Simulation summary

* ordered Hf0.75Zr0.25O2 [P1, No. 1], N_O center, site 1a at 0.81 0.75 0.74, in the growth that favours it most: r2SCAN with HSE06 band edges charge-state +3 formation energy (E_F at the VB maximum) -1.90 eV, charge-state +2 formation energy (E_F at the VB maximum) -0.89 eV, charge-state 0 formation energy (E_F at the VB maximum) 2.27 eV, charge-state -1 formation energy (E_F at the VB maximum) 3.90 eV
* monoclinic gallium(III) oxide, P_i center, in the growth that favours it most: r2SCAN with HSE06 band edges charge-state -1 formation energy (E_F at the VB maximum) 8.57 eV
* ordered Mg0.5Cd0.5Se [P-4m2, No. 115], Cd_Mg center, in the growth that favours it most: r2SCAN+rVV10 with HSE06 band edges charge-state +2 formation energy (E_F at the VB maximum) 0.78 eV, charge-state 0 formation energy (E_F at the VB maximum) 0.00 eV
* GeSi2As3 [C2/m, No. 12], Se_As center, site 4i at 0.04 0 0.33, in the growth that favours it most: r2SCAN+rVV10 with HSE06 band edges charge-state +1 formation energy (E_F at the VB maximum) 0.23 eV, charge-state 0 formation energy (E_F at the VB maximum) 1.24 eV, charge-state -1 formation energy (E_F at the VB maximum) 2.37 eV